Task: estimate the LAK on r2SCAN geometries result for a Zn atom (bonded to 4 O and 1 H; to 4 O without the defect; 1.94 Å from the defect) at an O vacancy holding one H (charge -1; as H on metal; the missing O was bonded to 1 In, 1 Ga and 2 Zn; nearest metals Zn at 1.6 Å, Zn at 1.9 Å, Ga at 2.2 Å, In at 2.6 Å and Ga at 3.0 Å) in a-InGaZnO4 (cooling rate 3 K/ps) (remark: such values missed their lab check; a learned potential made the glass; metals trap two of the electrons, and in HSE06 such forms are almost never as stable as charge +1).
Answer: ⁶⁷Zn C_Q 23.2 MHz